DFT results

The Y-C pair (YAl–CO) in α-aluminum(III) oxide (space group R$\bar{3}$c, rhombohedral) (charge +3, spin 1/2, about C1 symmetry, nucleus: O with 4 Al at 1.84 to 1.96 Å, 2.52 Å from the atom with the most spin) was studied in DFT-HSE06, where its isotropic hyperfine interaction with the oxygen-17 nucleus equals -15.0 MHz, its anisotropic part b of the ¹⁷O hyperfine interaction (A∥ = a$_{iso}$ + 2b) equals -6.12 MHz, its integrated spin magnetization in the atom's Voronoi volume equals 0.035 electrons, its s-orbital spin population in the atom's PAW sphere equals 0.002 electrons and its p-projected spin magnetization within the atom's PAW sphere equals 0.027 electrons.
Within LAK + defect scattering theory, the vacancy-N pair (V$_{\mathrm{Ru}}$–N$_{\mathrm{i}}$) in Ru$_2$Si (space group Pnma, orthorhombic) (vacancy on the 4c Ru site whose nearest neighbor is Si at 2.44 Å, in a hole beside the vacant site) (remark: not checked against measurements) is found to have an average residual resistivity per at.% over crystal directions, dilute limit of 69.1 μΩ cm per at.%.